CsSrH₃ in #221, under uniaxial strain of -1% in the [001] direction | PET-OMat-S (machine-learned potential) (remark: without LO-TO splitting) | highest-frequency Γ mode without LO–TO splitting 1035 cm^-1
MoReIrGe in #216 | DFT-PBEsol (remark: without LO-TO splitting) | highest-frequency Γ mode without LO–TO splitting 213 cm^-1
RbLiSe in #129, uniaxial strain ∥ [100]: +2.4%, transverse dimensions constant | PET-OMat-S+D3(BJ) (machine-learned potential) (remark: without LO-TO splitting) | highest-frequency Γ mode without LO–TO splitting 350 cm^-1
ordered Cd₀.₆Zn₀.₄Se₀.₈Te₀.₂ in #44 | SevenNet-l3i5+D3(BJ) (machine-learned potential) (remark: without LO-TO splitting) | highest-frequency Γ mode without LO–TO splitting 209 cm^-1
Pb₂CPNIBr in #6 | MACE-MPA-0 (machine-learned potential) (remark: without LO-TO splitting) | highest-frequency Γ mode without LO–TO splitting 2012 cm^-1
Ba₂SrSb₂ in #164 | DFT-r2SCAN (remark: without LO-TO splitting) | highest-frequency Γ mode without LO–TO splitting 119 cm^-1
Co2Pd3Mn4 in C2/m | PET-OMat-S (machine-learned potential) (remark: without LO-TO splitting) | highest-frequency Γ mode without LO–TO splitting 243 cm^-1
Lu₃CuSiSe₇ in #173 | PET-MAD-S 1.6+D3(BJ) (machine-learned potential) (remark: without LO-TO splitting) | highest-frequency Γ mode without LO–TO splitting 445 cm^-1